Formula & Case & Functional & Remark & Result \\
\hline
Si vacancy near the SiO$_{2}$/Si(001) interface (model 3) & 2.0 Å into Si from interface 2, 4-fold Si-coordinated site & hybrid DFT (HSE06) & one site in one model; one charge is only metastable; a nearby site is lower; a lower state of another sort isn't counted; the defect moves or rebonds away from this site; includes a wider rearrangement of the stack; not converged with the cell's size; this method missed its lab check & +2/0 CTL with respect to the VBM of Si -0.85 eV; E$_{CBM}$(Si) − ε(+2/0) 1.98 eV; thermodynamic charge-state transition energy (+2/0) measured from the valence band top of amorphous SiO$_{2}$ 3.30 eV; thermodynamic transition level (+2/0), energy below the conduction band minimum of amorphous SiO$_{2}$ 4.17 eV \\
interstitial O near the interfaces of the Si(001)/SiO$_{2}$/HfO$_{2}$ stack & d = 1.1 Å into a-SiO$_{2}$ from interface #1, Si(001) (upper face)/SiO$_{2}$, CN = 2 (to Si) for q = 0, CN = 2 (to Si) for q = -2 & TASK & one site in one model; the defect moves or rebonds away from this site; not converged with the cell's size; its depth differs with its charge; the same calculation in HSE06 missed its lab check & 0/-2 CTL with respect to the VBM of Si 0.87 eV \\
H interstitial near the Si(001) interface with Si$_{4}$O$_{5}$N$_{2}$ & 2.5 Å into Si from interface 2, 2 Si bonds at q = +1, 1 Si bonds at q = -1 & DFT (r2SCAN) & one site in one model; its depth differs with its charge; the same calculation in HSE06 missed its lab check & +1/-1 CTL with respect to the VBM of Si 0.44 eV \\
fluorine–oxygen-vacancy complex in the vicinity of the Si(001)–HfO$_{2}$ interface & 0.3 Å into the amorphous HfO2 from interface 1, the upper (001) face of Si against HfO2 & DFT (r2SCAN) & one site in one model; one charge is only metastable; the same calculation in HSE06 missed its lab check & +1/0 CTL with respect to the VBM of Si 1.25 eV; +1/-1 CTL with respect to the VBM of Si 0.88 eV \\
interstitial H near the interface of Si3N4 on Si(001) & 7.2 Å into the Si from interface 1, bonded to 2 Si at charge +1, bonded to 1 Si at charge -1 & DFT (r2SCAN) & one site in one model; a metastable level in HSE06; the same calculation in HSE06 missed its lab check & +1/0 CTL with respect to the VBM of Si 0.63 eV; 0/-1 CTL with respect to the VBM of Si 0.49 eV \\
twofold-coordinated N with a dangling bond (bonded to two Si) near the Si$_{2}$N$_{2}$O/Si(001) interface & 4.7 Å into the a-Si$_{2}$N$_{2}$O from interface 2 & HISS & one site in one model; one charge is only metastable; the same calculation in HSE06 missed its lab check & 0/-1 CTL with respect to the VBM of Si -0.08 eV \\